Calculated properties

compound & symmetry & functional & result \\
\hline
Cu12Sb3AsS16 & Amm2 & hybrid DFT (HSE06) & calculated band-gap energy 0.5 eV \\
IrCuZn2 & Cmmm & DFT (r2SCAN) & plasma frequency 6.57 eV; RMS Fermi velocity 9.52 ×10⁵ m/s; λ × ρ0 11.0 ×10⁻¹⁶ Ω m²; ωp,min 4.89 eV; maximum plasma energy ħω_p 7.87 eV; resistivity–mean free path product along the best axis 7.76 ×10⁻¹⁶ Ω m² \\
Ti6O & P-31c & DFT (r2SCAN) & bare conduction-electron plasma energy Ep 2.18 eV; lowest plasmon energy 9.59 eV; percentage of solar radiation absorbed by an opaque slab 42 %; daylight transmittance of a 10 nm film 17 %; width of the photon-energy range with hyperbolic dispersion 0.00 eV; ⟨ε2^inter⟩ (800–2500 nm) 39 \\
Cu2AuGa2 & C2/m & DFT (r2SCAN) & width of the photon-energy range with hyperbolic dispersion 0.00 eV; ⟨ε2^inter⟩ (800–2500 nm) 50 \\
Ga2BiAs & R3m & r2SCAN+rVV10 & ε2 at 3 eV excluding the intraband (Drude) term 14; ε2 at 5 eV excluding the intraband (Drude) term 9.3 \\
LiCuU2O2Se2 & P-4m2 & r2SCAN shifted to the HSE06 gap & long-wavelength refractive index 2.99; ε_inf 8.92; optical constant n at 589 nm 2.68; double refraction at long wavelengths 0.175; birefringence at 589 nm 0.057; direct-transition absorption onset at α = 1 × 10⁴ cm⁻¹ 1.49 eV \\
PdAu6Al2 & C2/m & DFT (r2SCAN) & resistivity–mean free path product along the worst axis 15.0 ×10⁻¹⁶ Ω m² \\
CsKGeF6 & P312 & r2SCAN shifted to the HSE06 gap & long-wavelength refractive index 1.36; ε_inf 1.85; optical constant n at 589 nm 1.37; double refraction at long wavelengths 0.005; birefringence at 589 nm 0.005; constringence 98 \\
Pd5Te & C2/m & DFT (r2SCAN) & second-order elastic constant C11 241 GPa; second-order elastic constant C12 90.6 GPa; second-order elastic constant C13 129 GPa; second-order elastic constant C22 216 GPa; second-order elastic constant C23 138 GPa; second-order elastic constant C33 200 GPa \\
Ta2GaC & R3m & DFT (r2SCAN) & average QTAIM charge of Ta 1.29 e; average QTAIM charge of Ga -0.63 e; average QTAIM charge of C -1.96 e \\
SbP2 & C2/m & r2SCAN+rVV10 & atomic volume 24 Å³ per atom \\
Rb2BeCl4 & P21/m & r2SCAN+rVV10 & ⟨V_Bader⟩(Rb) 27.4 Å^3; ⟨V_Bader⟩(Be) 1.8 Å^3; ⟨V_Bader⟩(Cl) 33.5 Å^3 \\